Q: What does DFT (PBEsol) give for Sr3Sc2O7 in I4/mmm?
A: The ΔE_f is -2.84 eV atom⁻¹.

Q: What does DFT (PBEsol) give for Cd4SSeTe2 in R3m?
A: The ΔE_f is -0.46 eV atom⁻¹.

Q: What does PET-OMAD-S (machine-learned potential) give for Zr3PdAu5Al3 in Imm2?
A: The ΔE_f is -0.63 eV atom⁻¹.

Task: estimate the r2SCAN+SOC result for ZrPd2Au in I4/mmm.
Answer: ΔE_f -0.77 eV atom⁻¹